[Al(OH)3(H2O)2] (solvent: water), TBP geometry, singlet by B3LYP-D4/C-PCM with no outer waters -> d(Al–OH) 1.768 Å, shortest Al–OH2 bond length 2.031 Å, length of the longest aluminum–water bond 2.042 Å